First-principles data

formula & space group & case & functional & remark & result \\
\hline
silicon-I & - & S_Si-Au_Si complex, energetically preferred configuration in each charge state & r²SCAN & the spin is unsure & lowest principal value of the defect elastic dipole, q = +1, Fermi energy at the valence-band maximum (expansion positive) -0.7 eV; P_2 (principal elastic dipole components ordered P_1 ≤ P_2 ≤ P_3, positive = expansive), q = +1, E_F = E_VBM -0.7 eV; highest principal component of the elastic dipole tensor, P_max (charge state +1, Fermi level at the valence band maximum, positive for expansion of the host) 7.4 eV \\
4H-SiC & P63mc & Sc on Si's site next to interstitial F, in its lowest form at each charge & HSE & not checked against measurements & lowest principal value of the defect elastic dipole, q = +1, Fermi energy at the valence-band maximum (expansion positive) 24.1 eV; P_2 (principal elastic dipole components ordered P_1 ≤ P_2 ≤ P_3, positive = expansive), q = +1, E_F = E_VBM 24.9 eV; highest principal component of the elastic dipole tensor, P_max (charge state +1, Fermi level at the valence band maximum, positive for expansion of the host) 31.4 eV \\
cubic gallium arsenide & - & V_Ga-Se_As complex, energetically preferred configuration in each charge state & r²SCAN & the spin is unsure & P_min (q = 0), lowest principal value of the elastic dipole tensor P_ij (P > 0 for expansion) -7.5 eV; intermediate eigenvalue of the elastic dipole tensor in charge state 0 (positive for lattice expansion) -7.5 eV; highest principal component of the elastic dipole tensor, P_max (charge state 0, positive for expansion of the host) 0.0 eV \\
A-type lanthanum oxide & - & Zr_La-Hf_La complex, energetically preferred configuration in each charge state & DD-r2SCAN & the supercell may bias an open shell's anisotropy; not checked against measurements & lowest principal value of the defect elastic dipole, q = -1, Fermi energy at the valence-band maximum (expansion positive) -17.2 eV; P_2 (principal elastic dipole components ordered P_1 ≤ P_2 ≤ P_3, positive = expansive), q = -1, E_F = E_VBM -6.1 eV; highest principal component of the elastic dipole tensor, P_max (charge state -1, Fermi level at the valence band maximum, positive for expansion of the host) -3.9 eV \\
quartz (silica) & P3_221 & C_O-C_O complex, energetically preferred configuration in each charge state & r²SCAN & the supercell may bias an open shell's anisotropy; depends on the cell's size; not checked against measurements & lowest principal value of the defect elastic dipole, q = -1, Fermi energy at the valence-band maximum (expansion positive) -7.9 eV; P_2 (principal elastic dipole components ordered P_1 ≤ P_2 ≤ P_3, positive = expansive), q = -1, E_F = E_VBM 1.3 eV; highest principal component of the elastic dipole tensor, P_max (charge state -1, Fermi level at the valence band maximum, positive for expansion of the host) 4.0 eV \\
monoclinic zirconia & - & Nb_Zr-La_Zr complex, energetically preferred configuration in each charge state & r²SCAN & the supercell may bias an open shell's anisotropy; not checked against measurements & lowest principal value of the defect elastic dipole, q = -1, Fermi energy at the valence-band maximum (expansion positive) 8.2 eV; P_2 (principal elastic dipole components ordered P_1 ≤ P_2 ≤ P_3, positive = expansive), q = -1, E_F = E_VBM 14.5 eV; highest principal component of the elastic dipole tensor, P_max (charge state -1, Fermi level at the valence band maximum, positive for expansion of the host) 18.9 eV \\
cubic indium phosphide & F-43m & Ag_In center, energetically preferred configuration in each charge state & DD-r2SCAN & - & lowest principal value of the defect elastic dipole, q = -1, Fermi energy at the valence-band maximum (expansion positive) -6.5 eV; P_2 (principal elastic dipole components ordered P_1 ≤ P_2 ≤ P_3, positive = expansive), q = -1, E_F = E_VBM -0.2 eV; highest principal component of the elastic dipole tensor, P_max (charge state -1, Fermi level at the valence band maximum, positive for expansion of the host) -0.2 eV \\
corundum (alumina) & - & H_i-Ga_Al complex, energetically preferred configuration in each charge state & HSE & not checked against measurements & lowest principal value of the defect elastic dipole, q = -1, Fermi energy at the valence-band maximum (expansion positive) -2.3 eV; P_2 (principal elastic dipole components ordered P_1 ≤ P_2 ≤ P_3, positive = expansive), q = -1, E_F = E_VBM 21.0 eV; highest principal component of the elastic dipole tensor, P_max (charge state -1, Fermi level at the valence band maximum, positive for expansion of the host) 21.0 eV \\
HfSiO4 & I41/amd & interstitial vanadium (V, which isn't a vacancy), in the lowest form on its migration path & r²SCAN & the supercell may bias an open shell's anisotropy; not checked against measurements & lowest principal value of the defect elastic dipole, q = +2, Fermi energy at the valence-band maximum (expansion positive) 8.5 eV; P_2 (principal elastic dipole components ordered P_1 ≤ P_2 ≤ P_3, positive = expansive), q = +2, E_F = E_VBM 11.3 eV; highest principal component of the elastic dipole tensor, P_max (charge state +2, Fermi level at the valence band maximum, positive for expansion of the host) 21.3 eV \\
rutile germanium dioxide & - & Ir_Ge center, energetically preferred configuration in each charge state & r²SCAN & the supercell may bias an open shell's anisotropy; not checked against measurements & P_min (q = 0), lowest principal value of the elastic dipole tensor P_ij (P > 0 for expansion) 5.2 eV; intermediate eigenvalue of the elastic dipole tensor in charge state 0 (positive for lattice expansion) 6.6 eV; highest principal component of the elastic dipole tensor, P_max (charge state 0, positive for expansion of the host) 14.3 eV \\
ordered Hf0.5Zr0.5O2 & Pc & Mg_Hf-La_Hf complex, atomically ordered alloy, global-minimum geometry for each charge state q & r²SCAN & not checked against measurements & lowest principal value of the defect elastic dipole, q = -1, Fermi energy at the valence-band maximum (expansion positive) 3.9 eV; P_2 (principal elastic dipole components ordered P_1 ≤ P_2 ≤ P_3, positive = expansive), q = -1, E_F = E_VBM 22.1 eV; highest principal component of the elastic dipole tensor, P_max (charge state -1, Fermi level at the valence band maximum, positive for expansion of the host) 25.5 eV \\
zinc-blende gallium phosphide & - & V_P-Mg_Ga complex, energetically preferred configuration in each charge state & HSE & not checked against measurements & lowest principal value of the defect elastic dipole, q = -2, Fermi energy at the valence-band maximum (expansion positive) -14.7 eV; P_2 (principal elastic dipole components ordered P_1 ≤ P_2 ≤ P_3, positive = expansive), q = -2, E_F = E_VBM -11.3 eV; highest principal component of the elastic dipole tensor, P_max (charge state -2, Fermi level at the valence band maximum, positive for expansion of the host) 1.8 eV \\
zinc-blende Si0.5Ge0.5 & - & Re_Si center, atomically ordered alloy, global-minimum geometry for each charge state q & HSE & not checked against measurements & P_min (q = 0), lowest principal value of the elastic dipole tensor P_ij (P > 0 for expansion) 1.4 eV; intermediate eigenvalue of the elastic dipole tensor in charge state 0 (positive for lattice expansion) 1.4 eV; highest principal component of the elastic dipole tensor, P_max (charge state 0, positive for expansion of the host) 2.6 eV \\
rhombohedral lanthanum aluminate & R-3c & V_O-Mg_Al complex, energetically preferred configuration in each charge state & HSE & rough, as the host's stress is far from linear; not checked against measurements & lowest principal value of the defect elastic dipole, q = -1, Fermi energy at the valence-band maximum (expansion positive) 2.1 eV; P_2 (principal elastic dipole components ordered P_1 ≤ P_2 ≤ P_3, positive = expansive), q = -1, E_F = E_VBM 8.3 eV; highest principal component of the elastic dipole tensor, P_max (charge state -1, Fermi level at the valence band maximum, positive for expansion of the host) 8.7 eV \\
monoclinic hafnium oxide & - & Cu_i-Ba_Hf complex, energetically preferred configuration in each charge state & r²SCAN & not checked against measurements & lowest principal value of the defect elastic dipole, q = -1, Fermi energy at the valence-band maximum (expansion positive) 19.6 eV; P_2 (principal elastic dipole components ordered P_1 ≤ P_2 ≤ P_3, positive = expansive), q = -1, E_F = E_VBM 31.7 eV; highest principal component of the elastic dipole tensor, P_max (charge state -1, Fermi level at the valence band maximum, positive for expansion of the host) 43.0 eV \\
ZnTe & F-43m & vacancy of Zn next to interstitial H, in its lowest form at each charge & DD-r2SCAN & not checked against measurements & P_min (q = 0), lowest principal value of the elastic dipole tensor P_ij (P > 0 for expansion) -4.5 eV; intermediate eigenvalue of the elastic dipole tensor in charge state 0 (positive for lattice expansion) -0.6 eV; highest principal component of the elastic dipole tensor, P_max (charge state 0, positive for expansion of the host) 0.1 eV \\
zincite (zinc oxide) & - & N_O-Al_Zn complex, energetically preferred configuration in each charge state & HSE & the pair may not be bound; not checked against measurements & lowest principal value of the defect elastic dipole, q = +1, Fermi energy at the valence-band maximum (expansion positive) -3.5 eV; P_2 (principal elastic dipole components ordered P_1 ≤ P_2 ≤ P_3, positive = expansive), q = +1, E_F = E_VBM 0.8 eV; highest principal component of the elastic dipole tensor, P_max (charge state +1, Fermi level at the valence band maximum, positive for expansion of the host) 1.1 eV \\
beta-gallium oxide & - & V_O-Be_Ga complex, energetically preferred configuration in each charge state & r²SCAN & not checked against measurements & lowest principal value of the defect elastic dipole, q = +1, Fermi energy at the valence-band maximum (expansion positive) -9.4 eV; P_2 (principal elastic dipole components ordered P_1 ≤ P_2 ≤ P_3, positive = expansive), q = +1, E_F = E_VBM -6.4 eV; highest principal component of the elastic dipole tensor, P_max (charge state +1, Fermi level at the valence band maximum, positive for expansion of the host) 1.3 eV \\
wurtzite AlN & P63mc & C on N's site next to Sc on Al's site, in its lowest form at each charge & DD-r2SCAN & not checked against measurements & lowest principal value of the defect elastic dipole, q = +3, Fermi energy at the valence-band maximum (expansion positive) 10.0 eV; P_2 (principal elastic dipole components ordered P_1 ≤ P_2 ≤ P_3, positive = expansive), q = +3, E_F = E_VBM 11.9 eV; highest principal component of the elastic dipole tensor, P_max (charge state +3, Fermi level at the valence band maximum, positive for expansion of the host) 34.9 eV \\
anatase (titanium dioxide) & - & Pt_i center, ground-state configuration along the migration path & HSE & not checked against measurements & lowest principal value of the defect elastic dipole, q = +2, Fermi energy at the valence-band maximum (expansion positive) 12.3 eV; P_2 (principal elastic dipole components ordered P_1 ≤ P_2 ≤ P_3, positive = expansive), q = +2, E_F = E_VBM 15.0 eV; highest principal component of the elastic dipole tensor, P_max (charge state +2, Fermi level at the valence band maximum, positive for expansion of the host) 15.0 eV \\
sinoite (disilicon dinitride oxide) & - & P_Si-C_N complex, energetically preferred configuration in each charge state & HSE & not checked against measurements & P_min (q = 0), lowest principal value of the elastic dipole tensor P_ij (P > 0 for expansion) -4.2 eV; intermediate eigenvalue of the elastic dipole tensor in charge state 0 (positive for lattice expansion) -0.3 eV; highest principal component of the elastic dipole tensor, P_max (charge state 0, positive for expansion of the host) 1.4 eV \\
diamond-cubic Ge & Fd-3m & C on Ge's site next to a vacancy of Ge, in its lowest form at each charge & r²SCAN & the spin is unsure & lowest principal value of the defect elastic dipole, q = -1, Fermi energy at the valence-band maximum (expansion positive) -18.7 eV; P_2 (principal elastic dipole components ordered P_1 ≤ P_2 ≤ P_3, positive = expansive), q = -1, E_F = E_VBM -18.7 eV; highest principal component of the elastic dipole tensor, P_max (charge state -1, Fermi level at the valence band maximum, positive for expansion of the host) -4.9 eV \\
tetragonal rutile tin dioxide & - & Au_Sn center, energetically preferred configuration in each charge state & DD-r2SCAN & the supercell may bias an open shell's anisotropy; not checked against measurements & P_min (q = 0), lowest principal value of the elastic dipole tensor P_ij (P > 0 for expansion) -4.4 eV; intermediate eigenvalue of the elastic dipole tensor in charge state 0 (positive for lattice expansion) -1.3 eV; highest principal component of the elastic dipole tensor, P_max (charge state 0, positive for expansion of the host) 6.3 eV \\
wurtzite beryllium oxide & P6_3mc & Li_Be-B_Be complex, energetically preferred configuration in each charge state & DD-r2SCAN & not checked against measurements & P_min (q = 0), lowest principal value of the elastic dipole tensor P_ij (P > 0 for expansion) 1.0 eV; intermediate eigenvalue of the elastic dipole tensor in charge state 0 (positive for lattice expansion) 1.9 eV; highest principal component of the elastic dipole tensor, P_max (charge state 0, positive for expansion of the host) 4.2 eV \\
diamond (carbon) & - & C_i-Ge_C complex, energetically preferred configuration in each charge state & r²SCAN & - & lowest principal value of the defect elastic dipole, q = +1, Fermi energy at the valence-band maximum (expansion positive) 41.7 eV; P_2 (principal elastic dipole components ordered P_1 ≤ P_2 ≤ P_3, positive = expansive), q = +1, E_F = E_VBM 52.0 eV; highest principal component of the elastic dipole tensor, P_max (charge state +1, Fermi level at the valence band maximum, positive for expansion of the host) 88.0 eV \\
cubic Y2O3 & Ia-3 & interstitial Ga, in the lowest form on its migration path & GGA-PBEsol & not checked against measurements & lowest principal value of the defect elastic dipole, q = +3, Fermi energy at the valence-band maximum (expansion positive) 12.6 eV; P_2 (principal elastic dipole components ordered P_1 ≤ P_2 ≤ P_3, positive = expansive), q = +3, E_F = E_VBM 14.7 eV; highest principal component of the elastic dipole tensor, P_max (charge state +3, Fermi level at the valence band maximum, positive for expansion of the host) 17.6 eV \\
cuprite (cuprous oxide) & - & V_O-Mg_Cu complex, energetically preferred configuration in each charge state & DD-r2SCAN & not checked against measurements & lowest principal value of the defect elastic dipole, q = -1, Fermi energy at the valence-band maximum (expansion positive) -27.8 eV; P_2 (principal elastic dipole components ordered P_1 ≤ P_2 ≤ P_3, positive = expansive), q = -1, E_F = E_VBM -21.8 eV; highest principal component of the elastic dipole tensor, P_max (charge state -1, Fermi level at the valence band maximum, positive for expansion of the host) -16.9 eV \\
bcc tungsten & - & V_W-Ta_W complex, ground-state configuration along the migration path & GGA-PBEsol & this method missed its lab check & lowest eigenvalue of the elastic dipole tensor (positive for lattice expansion) -7.9 eV; middle principal value of the elastic dipole tensor P_ij (positive = expands the crystal) -7.9 eV; highest principal component of the elastic dipole tensor, P_max (positive for expansion of the host) -7.8 eV \\
magnesium oxide & Fm-3m & N_O-Li_Mg complex, energetically preferred configuration in each charge state & r²SCAN & the supercell may bias an open shell's anisotropy; not checked against measurements & lowest principal value of the defect elastic dipole, q = -1, Fermi energy at the valence-band maximum (expansion positive) 2.8 eV; P_2 (principal elastic dipole components ordered P_1 ≤ P_2 ≤ P_3, positive = expansive), q = -1, E_F = E_VBM 3.5 eV; highest principal component of the elastic dipole tensor, P_max (charge state -1, Fermi level at the valence band maximum, positive for expansion of the host) 3.5 eV \\
wurtzite gallium nitride & P6_3mc & Zn_Ga-Be_Ga complex, energetically preferred configuration in each charge state & r²SCAN & the pair may not be bound; not checked against measurements & lowest principal value of the defect elastic dipole, q = -2, Fermi energy at the valence-band maximum (expansion positive) -8.2 eV; P_2 (principal elastic dipole components ordered P_1 ≤ P_2 ≤ P_3, positive = expansive), q = -2, E_F = E_VBM -7.5 eV; highest principal component of the elastic dipole tensor, P_max (charge state -2, Fermi level at the valence band maximum, positive for expansion of the host) -2.1 eV \\
cubic Sc2O3 & Ia-3 & N on O's site next to a vacancy of O, in its lowest form at each charge & DD-r2SCAN & not checked against measurements & lowest principal value of the defect elastic dipole, q = -1, Fermi energy at the valence-band maximum (expansion positive) 3.1 eV; P_2 (principal elastic dipole components ordered P_1 ≤ P_2 ≤ P_3, positive = expansive), q = -1, E_F = E_VBM 3.5 eV; highest principal component of the elastic dipole tensor, P_max (charge state -1, Fermi level at the valence band maximum, positive for expansion of the host) 5.2 eV \\
zinc-blende ZnS & F-43m & V_Zn-Al_Zn complex, ground-state configuration along the migration path & r²SCAN & not checked against measurements & lowest principal value of the defect elastic dipole, q = -1, Fermi energy at the valence-band maximum (expansion positive) -4.7 eV; P_2 (principal elastic dipole components ordered P_1 ≤ P_2 ≤ P_3, positive = expansive), q = -1, E_F = E_VBM -4.6 eV; highest principal component of the elastic dipole tensor, P_max (charge state -1, Fermi level at the valence band maximum, positive for expansion of the host) -4.0 eV \\